DFT results

Br3 Cl1 K1 Pd1 Rb1 (space group Pm)
functional: hybrid DFT (HSE06)
highest Γ-point phonon frequency of the simulation cell: 299.0 cm-1
RbKPdBr₄–RbKPdCl₄ mixing energy (Pmmm endmembers as reference): 1.220 meV atom⁻¹

Mg4Te3Se (space group Pm-3m)
functional: DFT (PBEsol)
highest Γ-point phonon frequency of the simulation cell: 209.1 cm-1

Ta5 W1 (space group P1̄)
functional: PET-OMat-S (machine-learned potential)
highest Γ-point phonon frequency of the simulation cell: 159.1 cm-1

Fe1 Ni1 Pt2 (space group P4/mmm)
functional: EAM (force field)
highest Γ-point phonon frequency of the simulation cell: 240.0 cm-1

Pd2 V3 (space group I4/mmm)
functional: PET-MAD-S 1.6 (machine-learned potential)
highest Γ-point phonon frequency of the simulation cell: 329.3 cm-1

Cd2 Hg2 S1 Se2 Te1 (space group C2)
functional: DFT (r2SCAN)
highest Γ-point phonon frequency of the simulation cell: 261.8 cm-1
Cd₄SSe₂Te–Hg₄SSe₂Te mixing energy (I4̄2m endmembers as reference): 3.939 meV atom⁻¹

Al1 Au1 S2 (space group I4̄2d)
functional: PET-MAD-S 1.6 (machine-learned potential)
highest Γ-point phonon frequency of the simulation cell: 437.9 cm-1

Hg1 Pb3 S1 Te3 (space group Pm)
functional: hybrid DFT (HSE06)
highest Γ-point phonon frequency of the simulation cell: 211.2 cm-1